Computed values

When wurtzite magnesium selenide (temperature: 300, grain: 1) is calculated with Boltzmann equation in r²SCAN, the orientation-averaged phonon thermal conductivity at room temperature from r²SCAN Boltzmann transport calculations is 24.83 W/(m K), the r2SCAN BTE phonon thermal conductivity κ_ph in the direction of poorest heat conduction at room temperature is 23.52 W/(m K), the κ_L,max/κ_L,min at room temperature (r2SCAN, BTE) is 1.17, the mean phonon Γ/ω at room temperature (r2SCAN BTE) is 0.73 %, the fraction of the phonon thermal conductivity carried by interband tunneling at room temperature (r2SCAN BTE) is 0.15 % and the isotropically averaged lattice contribution to the thermal conductivity at room temperature for a crystallite size of 1 nm (Boltzmann equation, r2SCAN functional) is 0.585 W/(m K).